Calculations on the (11-20) surface of B2NP (R3m) (10.2 Å film) with MS2 yield an ionization potential (IP) of 4.99 eV.
With DFT-r2SCAN, we obtain for Bi substituting for Li in LiPt2 (Fd-3m) (12.5% Bi) a unit-cell edge length a of 7.431 angstrom, an average bond length at the dopant site (16 nearest neighbors) of 3.173 angstrom and a ΔV/V (per-atom volumes) of 2.085 %.
With DFT (LDA), we obtain for an orthorhombic TaRuO4(100) slab (Cmmm) (t_film = 12.8 Å) an average distance from each atom to its closest neighbor of 1.936 angstrom, a distance between the top and bottom atomic planes of the slab of 12.13 angstrom and a minimum atomic pair distance r_min of 1.818 angstrom.
With AM05, we obtain for an orthorhombic HfTiGe2(010) slab (Amm2) (t_film = 3.8 Å) a WF of 3.75 eV.
With PBE+D3(BJ), we obtain for trigonal HfTe2 (P-3m1) a unit-cell edge length a of 3.883 angstrom and a c-axis length of 6.562 angstrom. Measurements on it find a = 3.949, c = 6.651 Å (octahedral, metal-rich sample).
With PET-MAD-S 1.6 (machine-learned potential), we obtain for a tetragonal Co2HfSi2(100) slab (I4/mmm) (t_film = 9.3 Å) a surface energy of 2.87 J/m².
With DFT-PBEsol, we obtain for a rhombohedral Cu4Al3(11-20) slab (R-3m) (t_film = 6.7 Å) a mean density of states in a window of roughly ±0.2 eV centred on E_F of 0.341 states/eV per atom.
With DFT-PBEsol, we obtain for the (110) surface of Ac (Fm-3m) (11.7 Å film) a surface energy of 0.77 J/m².